First-principles data

CaCu3Sn4O12 (space group Im-3) was studied in Boltzmann equation in the hybrid HSE06, where its HSE06 average phonon linewidth-to-frequency ratio at 300 K equals 2.4 %.
Within Boltzmann equation in the hybrid HSE06, Ti2VO4 (space group Cmmm) (temperature: 300) is found to have a HSE06 average phonon linewidth-to-frequency ratio at 300 K of 1.2 % and a relative coherence contribution to the lattice thermal conductivity at 300 K (BTE, HSE06) of 1.38 %.
Within Boltzmann equation in the hybrid HSE06, NaBi2FeO6 (space group R3) (temperature: 300) is found to have a HSE06 average phonon linewidth-to-frequency ratio at 300 K of 4.3 % and a relative coherence contribution to the lattice thermal conductivity at 300 K (BTE, HSE06) of 15.19 %.
Bi2O2(SO3) (space group Pc) (temperature: 300) was studied in Boltzmann equation in the hybrid HSE06+D3, where its HSE06 average phonon linewidth-to-frequency ratio at 300 K equals 25.0 %.